First-principles data

cubic Pt1 Si1 V6 in Pm-3
functional: r²SCAN
electronic density of states at the Fermi level N(EF): 1.41 per eV per atom

orthorhombic Hf1 In3 Ir2 Zr2 in Amm2
functional: r²SCAN
electronic density of states at the Fermi level N(EF): 0.32 per eV per atom

hexagonal Co1 P1 Te1 Zr2 in P63/mmc
functional: r²SCAN
electronic density of states at the Fermi level N(EF): 0.36 per eV per atom

BaAuInSn2 in Imm2
functional: r²SCAN
electronic density of states at the Fermi level N(EF): 0.32 per eV per atom

tetragonal Al4 Sc1 Y3 in P4/mmm
functional: r²SCAN
electronic density of states at the Fermi level N(EF): 0.35 per eV per atom

tetragonal Al1 Ni4 Si3 Zr2 in P-4m2
functional: r²SCAN
electronic density of states at the Fermi level N(EF): 0.43 per eV per atom

tetragonal Ru2 Ta1 Yb1 in P4/mmm
functional: r²SCAN
electronic density of states at the Fermi level N(EF): 1.10 per eV per atom

orthorhombic Sn1 V3 in Cmcm
functional: r²SCAN
electronic density of states at the Fermi level N(EF): 0.77 per eV per atom